First-principles data

Calculations on Cs₃RbLi₂In₂Cl₁₂ (#160) with DFT (r2SCAN) yield an E_f of -1.94 eV atom⁻¹.
With SevenNet-l3i5 (machine-learned potential), we obtain for SnSrTiZrO₆ (#216) an E_f of -2.70 eV atom⁻¹.
With DFT (LDA), we obtain for Cu₄GaTaO₈ (#119) (remark: doubtful: it includes the strain energy of another functional's geometry) an E_f of -1.44 eV atom⁻¹.
With DFT-PBEsol, we obtain for TaTiSi₄ (#38) an E_f of -0.52 eV atom⁻¹.
Calculations on TaNbO4 (Cmmm) with DFT (r2SCAN) yield an E_f of -2.82 eV atom⁻¹.
With PBE+D3(BJ), we obtain for Mo₃ReS₈ (#25) an E_f of -0.86 eV atom⁻¹.
Calculations on B2 RhFe (#221) with MACE-MPA-0 (machine-learned potential) yield an E_f of -0.04 eV atom⁻¹.
Calculations on Al₂Cu (#12) with DFT-PBE (remark: doubtful: it includes the strain energy of another functional's geometry) yield an E_f of -0.07 eV atom⁻¹. As measured, Al2Cu (I4/mcm) has a formation enthalpy of -9.75 kcal/mol (298 K).
With DFT-PBE, we obtain for Fe₃PtPdNi (#38) an E_f of -0.10 eV atom⁻¹.
Calculations on HfZr₂SiN₂ (#38) with DFT-PBEsol yield an E_f of -1.09 eV atom⁻¹.
Calculations on Pd₂NiGe₂Si (#115) with SevenNet-l3i5 (machine-learned potential) yield an E_f of -0.32 eV atom⁻¹.
Calculations on HfPtSi₂ (#51) with rSCAN (remark: doubtful: it includes the strain energy of another functional's geometry) yield an E_f of -0.61 eV atom⁻¹.
With DFT-PBE, we obtain for WReS₃Se (#156) (remark: doubtful: it includes the strain energy of another functional's geometry) an E_f of -0.48 eV atom⁻¹.
With PBE+U, we obtain for Ca₂CoF₆ (#64) an E_f of -3.59 eV atom⁻¹.
Calculations on Sr₂MnCoO₆ (#123) with DFT-PBEsol yield an E_f of -2.09 eV atom⁻¹.
Calculations on Mg6SeSTe4 (C222) with DFT-PBE yield an E_f of -1.00 eV atom⁻¹.